{"formula": "InGeBiS", "sg": "P3m1", "xc": "CAM-B3LYP", "theoretical E_g (direct) [eV]": 2.749}
{"formula": "ordered CaSe₀.₂₅Te₀.₇₅", "sg": "#65", "xc": "PET-OMAD-S (machine-learned potential)", "atomic volume [Å³/atom]": 29.6}